According to PBEsol on HSE06 geometries, Ta on Sn's site next to a vacancy of Sn in rutile SnO2 in P42/mnm (charge -2, spin 1/2, about C1 symmetry, nucleus: Sn with 6 O at 2.02 to 2.08 Å, 2.07 Å from the atom with the most spin) (remark: the isotropic part lacks core polarization) has an isotropic component of the tin-119 hyperfine tensor of 252 MHz and an anisotropic ¹¹⁹Sn hyperfine coupling constant b (A∥ = a + 2b) of 3.84 MHz.